- Si dangling bond with three N back-bonds where P replaces the Si, near the Si₃N₄/Al₀.₂₅Ga₀.₇₅N interface on the polar faces, 5.1 Å into the amorphous Si3N4 from interface 2, the N face, (000-1), of Al0.25Ga0.75N against Si3N4: TASK (remark: one site in one model; shallow levels aren't counted; the defect moves or rebonds away from this site) thermodynamically stable charge state for E_F at the Al₀.₂₅Ga₀.₇₅N valence band maximum 2 e, stable charge state at the CBM of Al₀.₂₅Ga₀.₇₅N -2 e
- Si2CN4 in Aea2, Cr on Si's site, with chemical potentials relative to the elements of -1.75 eV for Cr and -2.98 eV for Si: r2SCAN with HSE06 band edges (remark: the host itself is unstable; the chemical potentials are unsure; an unsure finite-size correction; not checked against measurements) defect formation energy ΔH_D,q (q = -3, E_F = E_V) 15.23 eV
- bond-breaking attack by aqueous HF₂⁻, with NH₄⁺ present, on the Si–O bond of the low-k SiOCH model cluster Si(OSiH₃)₂(CH₃)–OSiH₃, 3 further explicit waters, etchant at 1 mol/L, its parts already together, an alternative to the lowest path found, associative path: ωB97M-V/SMD//B3LYP-D4 (remark: this method missed its lab check) Gibbs free energy barrier at 25 °C (largest rise from the reactants or any preceding minimum) 65.8 kJ/mol
- non-crystalline In–Ga–Zn oxide with [In]:[Ga]:[Zn] = 2:1:3, In atom (bonded to 5 O; to 6 O without the defect; 2.36 Å from the defect) at interstitial H (charge -1; as a hydroxyl; nearest metals Zn at 2.2 Å, In at 2.4 Å, In at 2.6 Å, Zn at 2.7 Å and Zn at 2.8 Å): HSE06 on r2SCAN geometries (remark: such values missed their lab check, which had only other elements; a learned potential made the glass; it may ionize in a larger cell; metals trap two of the electrons, and in HSE06 such forms are almost never as stable as charge +1) ¹¹⁵In quadrupolar coupling constant C_Q -139 MHz
- amorphous CaMgSi2O6, one triplet O2 molecule: transition-state theory on r2SCAN+rVV10 (remark: not checked against measurements; a learned potential made the glass; the search can miss sites where the gas takes an electron or reacts; uncertain by an order of magnitude or more; a real film may be far more permeable; in some cells a lower path may be missing, or what the saddle joins is unconfirmed, or one of the path's saddles is unconfirmed, so the barrier may be too low, or the top is approximate, as no saddle converged) base-10 logarithm of the dilute-gas permeability P in mol/(m s Pa) at 25 °C, median across 5 cells -41.6, base-10 logarithm of the dilute-gas permeability P in mol/(m s Pa) at 200 °C, median across 5 cells -31.9, base-10 logarithm of the dilute-gas permeability P in mol/(m s Pa) at 400 °C, median across 5 cells -26.9, base-10 logarithm of the dilute-gas permeability P in mol/(m s Pa) at 900 °C, median across 5 cells -21.8
- OAc elimination from gaseous Y(OAc)₃⁺ yielding Y(OAc)₂⁺: ωB97M-V//ωB97X-D3(BJ) (remark: not checked against measurements) energy change on dissociation at 0 K 1.55 eV
- α-cristobalite SiO₂(101) surface with 4.9 NH₂/nm², band of the rock of CH3 bonded to C (mixed with the C-C stretch of CH3 bonded to C; the 2nd highest in wavenumber of 3 such; 3 modes per cell) at the reacting site after the step N-H* + Hf(NEtMe)4 → N-Hf(NEtMe)3* + HNEtMe, 1.6 nm² cell: r2SCAN+rVV10 (remark: such values missed their lab check in r2SCAN+rVV10; one of several forms of this termination; the product may have lower forms) harmonic wavenumber of the lowest mode in the band 1059 cm⁻¹, upper end of the band's harmonic frequency range 1084 cm⁻¹, harmonic vibrational frequency for an electric field normal to the surface 1061 cm⁻¹, band position (harmonic, electric vector parallel to the surface) 1074 cm⁻¹
- H_i defect in amorphous In-Ti oxide, cation ratio In:Ti = 5:1, 155-atom sample no. 6: HSE06 (relaxed in HSE06) (remark: a learned potential made the glass; not checked against measurements; the RPA puts such levels lower in energy) energy below the CB edge at which the formation energies of the most stable +1 site and the most stable -1 site cross (hydride only for charge -1) -0.96 eV, E_C − ε(+1/-1) with each charge state at its lowest-energy site -0.50 eV
- pristine m-WO₃(001), ordered monolayer of the phosphonic acid C7H9O3P (R-PO(OH)2 → RPO3H* + H*, R = benzyl, H* on a surface anion), 1.84 molecules per nm², 1 per cell: rev-vdW-DF2 (remark: this kind of calculation missed its lab check; such changes were mostly too negative; protons moved, so the layer isn't quite the equation's product) WF shift vs. uncoated substrate (flat-band vacuum-level step) -1.34 eV
- amorphous Ga-Zn oxide (Ga:Zn = 1:2), Zn atom (bonded to 4 O; 3.96 Å from the defect) at interstitial H (charge +1; as a hydroxyl; nearest metals Zn at 2.2 Å, Ga at 2.5 Å, Zn at 2.5 Å, Zn at 2.9 Å and Ga at 3.0 Å): LAK on r2SCAN geometries (remark: such values missed their lab check; a learned potential made the glass; the sign means little, as η is near 1) C_Q(⁶⁷Zn) 11.4 MHz
- reconstructed β-Si₃N₄(0001) surface, free of adsorbates, one impact of a neutral 25 eV H atom, incident along the normal, on a line that passes 1.78 Å from N 0.8 Å below the top and 0.46 Å from Si 1.9 Å below the top, slab at 0 K, depths below the host's highest atom, negative above it: r2SCAN molecular dynamics (remark: one trajectory, not a mean) projectile kinetic energy at 5.2 fs 15.53 eV, projectile kinetic energy at 6.2 fs 20.88 eV, projectile kinetic energy at 10.2 fs 20.93 eV, projectile kinetic energy at 15.2 fs 21.98 eV, projectile kinetic energy at 20 fs 22.86 eV, projectile kinetic energy at 23.8 fs 22.92 eV
- isolated Fe adatom at the B-type step (triangular microfacet) on Ir(111): transition-state theory on RPBE with r2SCAN+rVV10's prefactor (remark: the same calculation in r2SCAN+rVV10 missed its lab check on barriers) hop frequency per pathway for crossing the descending step at 25 °C 650000 s⁻¹, hop frequency per pathway for crossing the descending step at 100 °C 1.4e+07 s⁻¹, hop frequency per pathway for crossing the descending step at 250 °C 4.5e+08 s⁻¹, hop frequency per pathway for crossing the descending step at 400 °C 3.1e+09 s⁻¹
- initially bare Si(100), with buckled dimers (p(2×2)), then modified (added HCl: 6.8 per nm²), recoil ejection of Si2HCl3 from the surface, kick along the outward normal to the group Si2HCl3 as a whole, which has 2 Si-Si bonds to the surface and whose Si lies 3.16 Å below the highest atom, 1.18 nm² cell at 0 K, one trajectory after a recoil of 23.22 eV: r2SCAN molecular dynamics height gain of the Si₂HCl₃ after 9.87 fs 0.510 Å, height gain of the Si₂HCl₃ after 20.24 fs 1.04 Å, height gain of the Si₂HCl₃ after 30.69 fs 1.54 Å, height gain of the Si₂HCl₃ after 41.23 fs 2.03 Å, height gain of the Si₂HCl₃ after 51.91 fs 2.50 Å, height gain of the Si₂HCl₃ after 64.59 fs 3.05 Å
- diffusion of Mn along the Σ9 (114)[11̄0] symmetric tilt grain boundary of fcc Cu: RPBE (remark: the same calculation in r2SCAN missed its lab check; may depend on the cell's width) activation energy for migration of the Mn interstitial or interstitialcy along [11̄0] 0.40 eV, activation energy for migration of the Mn interstitial or interstitialcy along [221̄] 0.81 eV
- ordered Hf₀.₅Zr₀.₅O₂ in Pc, Ta-on-Hf substitution complexed with a Sc-on-Hf substitution (TaHf–ScHf), polar orthorhombic phase, Hf and Zr in alternate (001) planes, charge -1, spin 1/2, about C1 symmetry: r2SCAN on HSE06 geometries net unpaired spin on all hafnium atoms combined 0.02 electrons, net unpaired spin on all oxygen atoms combined 0.23 electrons, net unpaired spin on all scandium atoms combined 0.00 electrons, net unpaired spin on all tantalum atoms combined 0.64 electrons, net unpaired spin on all zirconium atoms combined 0.11 electrons
- BP:Sn (F-43m, [Sn] = 1.3×10²¹ cm⁻³, 3.12% of the B sublattice), periodic array of neutral dopants, at the undoped r2SCAN lattice, no spin-orbit coupling: TASK on r2SCAN geometries (remark: not checked against measurements) number of free electrons per dopant atom 1